Computed values

At the HSE06 level, a (001)-oriented surface of NbNa<sub>3</sub>Se<sub>4</sub> (I-43m) (18.4 Å film) shows a computed minimum direct energy gap of 2.147 eV. According to LDA, a (10-10)-oriented surface of ordered Sn<sub>0.5</sub>Ge<sub>0.5</sub> (P6<sub>3</sub>mc) (7.5 Å film, hydrogen-capped) has a computed minimum direct energy gap of 0.691 eV. According to PBEsol, a (010)-oriented surface of CdCu<sub>2</sub>SiSSe<sub>3</sub> (Cm) (8.0 Å film) has a computed minimum direct energy gap of 1.358 eV. According to HISS, a (100)-oriented surface of BiMgS<sub>2</sub>Br (C2/m) (12.6 Å film) has a computed minimum direct energy gap of 2.400 eV.